Simulation summary

CBrN (space group I4mm, no. 107), under 2 GPa
functional: r²SCAN
median energy of optical excitations: 8.562 eV

cubic double perovskite strontium aluminum tantalate
functional: r²SCAN
median energy of optical excitations: 9.722 eV

PbBF5 (space group Pmn21, no. 31), using the BaBF5 cell parameters
functional: PBEsol
median energy of optical excitations: 8.757 eV

Sr2TiPtO6 (space group Fm-3m, no. 225)
functional: r²SCAN
median energy of optical excitations: 5.574 eV

carbon disulphide (space group Cmce, no. 64), -2.4% (001) biaxial strain, out-of-plane dimension fixed
functional: HLE16
median energy of optical excitations: 4.304 eV

CaNbVO6 (space group Cm, no. 8), +4.5% shear deformation between [010] and [100]
functional: Hartree-Fock
median energy of optical excitations: 17.75 eV

CaBi2ZrO6 (space group R3)
functional: r²SCAN
median energy of optical excitations: 6.619 eV

Sr2LuSbO6 (space group C2/m, no. 12)
functional: r²SCAN
median energy of optical excitations: 9.725 eV

rhombohedral silver bismuth selenide (space group R-3m, no. 166), under 6 GPa
functional: r²SCAN
median energy of optical excitations: 2.618 eV

Ca2TeSe2 (space group I4/mmm, no. 139), using the Ba2TeSe2 cell parameters
functional: PBEsol
median energy of optical excitations: 3.476 eV

BeMg2SeTe2 (space group Imm2, no. 44), (010) in-plane biaxial strain of -1.2%
functional: HSE06+BSE
median energy of optical excitations: 5.091 eV

Ba2ScBiZr2O9 (space group Cmmm)
functional: r²SCAN
median energy of optical excitations: 6.718 eV

AuRhO2 (space group R-3m, no. 166), +3.6% shear deformation between [1-100] and [0001]
functional: mBJ
median energy of optical excitations: 4.349 eV

Al2SSeTe (space group P1), P1 order with 52% unlike pairs
functional: PBEsol
remark: doubtful: it relaxed to a cell whose proportions differ from the given one's by over 8%
median energy of optical excitations: 5.019 eV
ΔE relative to the Cm configuration: -11.56 meV atom⁻¹

BaAgPO4 (space group P-42c)
functional: r²SCAN
median energy of optical excitations: 10.83 eV

4H-SnS2 (space group P63mc)
functional: rev-vdW-DF2
median energy of optical excitations: 4.825 eV